Calculated properties

GdRu2Si (Cmcm)
functional: r2SCAN
modulus of elasticity in shear: 52.3 GPa
E: 141 GPa

silica (I4/m)
functional: r2SCAN
modulus of elasticity in shear: 105 GPa
E: 267 GPa
measured: SiO2 (amorphous): Young's modulus 70 GPa (bulk); SiO2 (amorphous, vitreous): shear modulus 31 GPa (298 K)

Rh3Te (P63/mmc)
functional: PBE
modulus of elasticity in shear: 27 GPa
E: 77 GPa

dinickel germanide (Pnma), non-spin-polarized
functional: r2SCAN
modulus of elasticity in shear: 48 GPa
E: 133 GPa

Tl5YS4 (P2/m)
functional: r²SCAN+rVV10
modulus of elasticity in shear: 15 GPa
E: 39 GPa

Lu3CdN (Pm-3m)
functional: r2SCAN
modulus of elasticity in shear: 79.6 GPa
E: 189 GPa

Cr2SiO6 (P42/mnm)
functional: PBE
modulus of elasticity in shear: 135 GPa
E: 343 GPa

Sc2Cu2In (P4/mbm)
functional: r2SCAN
modulus of elasticity in shear: 50 GPa
E: 126 GPa

CsTl2TaTe4 (I-42m)
functional: r²SCAN+rVV10
modulus of elasticity in shear: 7 GPa
E: 19 GPa

CaCo2Ni2B4 (P42mc), no spin
functional: r2SCAN
modulus of elasticity in shear: 90.9 GPa
E: 239 GPa

V3WMn8Al2Si2 (P4/mmm)
functional: r2SCAN
modulus of elasticity in shear: 75 GPa
E: 188 GPa

Li6MgMoO6F2 (Fm-3m)
functional: r2SCAN
modulus of elasticity in shear: 97 GPa
E: 234 GPa

Cs2CuCo(CN)6 (Fm-3m)
functional: r²SCAN+rVV10
modulus of elasticity in shear: 4 GPa
E: 12 GPa

niccolite (nickel arsenide)
functional: PBE
modulus of elasticity in shear: 47 GPa
E: 127 GPa

Na2Gd2HgO5 (P21/m)
functional: r2SCAN
modulus of elasticity in shear: 30 GPa
E: 78 GPa

Li3Tl (Pm-3m)
functional: r2SCAN
modulus of elasticity in shear: 7 GPa
E: 19 GPa

BaAl2GeSi (P4/mmm), non-spin-polarized
functional: r2SCAN
modulus of elasticity in shear: 24 GPa
E: 63 GPa

CaZnGe (P63/mmc)
functional: r2SCAN
modulus of elasticity in shear: 46.3 GPa
E: 109 GPa

rock-salt LiCl (Fm-3m)
functional: r2SCAN
modulus of elasticity in shear: 23.9 GPa
E: 58 GPa
measured: shear modulus 20.04 GPa (rock salt, 300 K, Hill average of measured single-crystal constants, ultrasonic pulse), Young's modulus 47.97 GPa (NaCl structure, polycrystal, 298 K, Voigt-Reuss-Hill average of single-crystal constants, from single-crystal elastic constants)

LaAl2Si2 (P-3m1)
functional: PBE
modulus of elasticity in shear: 39 GPa
E: 99 GPa

D019 Mn3Ga (P63/mmc)
functional: r2SCAN
modulus of elasticity in shear: 61.6 GPa
E: 149 GPa

TmPt3B (P4mm)
functional: PBE
modulus of elasticity in shear: 53.6 GPa
E: 147 GPa

LiNbO3 (P21/m)
functional: r²SCAN+rVV10
modulus of elasticity in shear: 56.9 GPa
E: 145 GPa
measured: LiNbO3 (R3c): shear modulus 68 GPa, Young's modulus 170 GPa

MoRe5B2 (Cm), non-spin-polarized
functional: r2SCAN
modulus of elasticity in shear: 176 GPa
E: 458 GPa